First-principles data

| formula | symmetry | case | functional | remark | result |
|---|---|---|---|---|---|
| Ba2SnTiO6 | Fm-3m | biaxially strained by -2% in the (001) plane | GGA-PBE | - | E_strained − E_unstrained 11.07 meV atom⁻¹; mean in-plane stress (negative in compression) -6.448 GPa |
| WSSe | - | ultrathin sheet, strained -1.2% along both in-plane axes | PET-OMAD-S (machine-learned potential) | - | E_strained − E_unstrained 4.611 meV atom⁻¹; mean normal membrane stress (tension positive) -2.103 N/m |
| Ti3W4 | Fmmm | -0.8% uniaxial deformation along [001] | EAM (force field) | - | E_strained − E_unstrained 0.817 meV atom⁻¹; uniaxial stress (tension positive) -2.025 GPa |
| Pb4As | I4/mmm | strained +3% in shear between [100] and [001] | SevenNet-0 (machine-learned potential) | - | E_strained − E_unstrained 0.610 meV atom⁻¹; shear stress 0.203 GPa |
| orthorhombic tridymite (SiO2) | C2221 | +3% uniaxial strain along [010], other dimensions held | SevenNet-0+D3(BJ) (machine-learned potential) | - | E_strained − E_unstrained 3.290 meV atom⁻¹; uniaxial stress (tension positive) 2.436 GPa |
| YSc2GaN4 | P4/mmm | biaxially strained by -0.75% in the (001) plane | PET-MAD-S 1.6 (machine-learned potential) | - | E_strained − E_unstrained 1.397 meV atom⁻¹; mean in-plane stress (negative in compression) -2.545 GPa |
| InGaPSb | Pmm2 | -0.8% biaxial strain in the (001) plane | GGA-PBE | - | E_strained − E_unstrained 1.053 meV atom⁻¹; mean in-plane stress (negative in compression) -0.689 GPa |
| CdZnGa4O8 | F-43m | under uniaxial strain of +2.4% in the [110] direction, other dimensions fixed | GGA-PBEsol | - | E_strained − E_unstrained 4.966 meV atom⁻¹; uniaxial stress (tension positive) 6.362 GPa |
| Co3NiAl4 | R3 | -0.5% uniaxial strain along [11-20] | CHGNet 0.3.0 (machine-learned potential) | - | E_strained − E_unstrained 0.110 meV atom⁻¹; uniaxial stress (tension positive) -0.591 GPa |
| Cu2S | Pn-3m | biaxially strained by +1.5% in the (001) plane | LDA | - | E_strained − E_unstrained 0.007 meV atom⁻¹; mean in-plane stress (negative in compression) 0.058 GPa |
| TaNb2VO10 | Pm | (001)-plane biaxial strain: -2.25%, cell clamped out of plane | GGA-PBEsol | - | E_strained − E_unstrained 17.52 meV atom⁻¹; mean in-plane stress (negative in compression) -9.546 GPa |
| MgCd2Zn3O6 | P3m1 | biaxially strained by -1% in the (0001) plane | MACE-MPA-0 (machine-learned potential) | - | E_strained − E_unstrained 1.326 meV atom⁻¹; mean in-plane stress (negative in compression) -1.557 GPa |
| ordered AlAs0.5P0.5 | P-4m2 | -3% uniaxial deformation along [001] | PET-OMAD-S (machine-learned potential) | - | E_strained − E_unstrained 3.977 meV atom⁻¹; uniaxial stress (tension positive) -1.916 GPa |
| ordered Mg0.4Zn0.6O | R3m | biaxially strained by -2.25% in the (11-20) plane | rigid-ion Morse (force field) | - | E_strained − E_unstrained 7.376 meV atom⁻¹; mean in-plane stress (negative in compression) -4.313 GPa |
| ordered Ge0.25Si0.75O2 | C2 | biaxially strained by +1.6% in the (001) plane | GGA-PBEsol | - | E_strained − E_unstrained 0.625 meV atom⁻¹; mean in-plane stress (negative in compression) 0.776 GPa |
| W2Mo2S7Se | Pm | (001)-plane biaxial strain: -2.4%, cell clamped out of plane | PET-OMAD-S+D3(BJ) (machine-learned potential) | - | E_strained − E_unstrained 19.71 meV atom⁻¹; mean in-plane stress (negative in compression) -8.302 GPa |
| CdHgBr4 | P-4m2 | +2% biaxial strain in the (001) plane | PET-MAD-S 1.6+D3(BJ) (machine-learned potential) | - | E_strained − E_unstrained 1.744 meV atom⁻¹; mean in-plane stress (negative in compression) 0.378 GPa |
| InGa2P2As | Imm2 | +2.4% uniaxial deformation along [100] | GGA-PBE | - | E_strained − E_unstrained 4.190 meV atom⁻¹; uniaxial stress (tension positive) 2.319 GPa |
| HfTiIr2Si4 | Pm | -3% uniaxial deformation along [010] | PET-MAD-S 1.6 (machine-learned potential) | - | E_strained − E_unstrained 2.841 meV atom⁻¹; uniaxial stress (tension positive) -2.057 GPa |
| CaPbHfTiO6 | I-4 | +2% biaxial strain in the (110) plane, other dimensions held | GGA-PBE | - | E_strained − E_unstrained 9.929 meV atom⁻¹; mean in-plane stress (negative in compression) 5.614 GPa |
| TaNbW2O8 | Cmm2 | (010)-plane biaxial strain: +2%, cell clamped out of plane | PET-OMat-S (machine-learned potential) | doubtful: it relaxed to a cell whose proportions differ from the given one's by over 8% | E_strained − E_unstrained 15.77 meV atom⁻¹; mean in-plane stress (negative in compression) 9.488 GPa |
| PtNiGe2 | P21/c | under uniaxial strain of -3.6% in the [001] direction, other dimensions fixed | CHGNet 0.3.0 (machine-learned potential) | doubtful: it relaxed to a cell whose proportions differ from the given one's by over 8% | E_strained − E_unstrained 12.51 meV atom⁻¹; uniaxial stress (tension positive) -6.815 GPa |
| cubic SrTiO3 | Pm-3m | +1% uniaxial deformation along [001] | PBEsol+U | - | E_strained − E_unstrained 1.012 meV atom⁻¹; uniaxial stress (tension positive) 2.932 GPa |
| InGaSe2 | R3m | +2% biaxial strain in the (0001) plane | PBE+D3(BJ) | - | E_strained − E_unstrained 5.360 meV atom⁻¹; mean in-plane stress (negative in compression) 1.578 GPa |
| MnFe3Co2Ni2 | Fmmm | +1% biaxial strain in the (001) plane | PET-OMat-S (machine-learned potential) | - | E_strained − E_unstrained 1.938 meV atom⁻¹; mean in-plane stress (negative in compression) 2.671 GPa |
| Ba3Si6N4O9 | P3 | biaxially strained by -1.5% in the (0001) plane | SevenNet-l3i5 (machine-learned potential) | - | E_strained − E_unstrained 4.502 meV atom⁻¹; mean in-plane stress (negative in compression) -3.250 GPa |
| TaW4 | C2/m | biaxially strained by +1.2% in the (001) plane | PET-OMat-S (machine-learned potential) | - | E_strained − E_unstrained 6.007 meV atom⁻¹; mean in-plane stress (negative in compression) 4.886 GPa |
| Cu6STe5 | Pmm2 | (001)-plane biaxial strain: +1.5%, cell clamped out of plane | r²SCAN | doubtful: it includes the strain energy of another functional's geometry | E_strained − E_unstrained -9.590 meV atom⁻¹ |
| spinel CuCo2S4 | - | biaxially strained by -0.8% in the (001) plane | PET-OMat-S (machine-learned potential) | - | E_strained − E_unstrained 0.789 meV atom⁻¹; mean in-plane stress (negative in compression) -1.173 GPa |
| h-BN | - | biaxially strained by +1.2% in the (0001) plane | rVV10 | - | E_strained − E_unstrained 8.243 meV atom⁻¹; mean in-plane stress (negative in compression) 11.84 GPa |
| Cu2ZnSnSe4 | I-42m | biaxially strained by +1.5% in the (100) plane | PBE+D3 | - | E_strained − E_unstrained 1.864 meV atom⁻¹; mean in-plane stress (negative in compression) 0.965 GPa |
| hexagonal-diamond Ge | - | strained +4.5% in shear between [1-100] and [0001] | PBEsol+SOC | - | E_strained − E_unstrained 5.373 meV atom⁻¹; shear stress 1.654 GPa |